DFT results

r2SCAN+rVV10 gives LiKF$_2$ in Cmce a density of 2.49 g/cm³ and a cohesive energy of 4.13 eV/atom. r2SCAN+U gives FeCaF$_6$ in C2 (remark: the magnetic order is undecided) a net moment of 0.5 μB per atom.